2H-SiC in P63mc / PBE / ΔE (vs. R3m phase): 3.33 meV per atom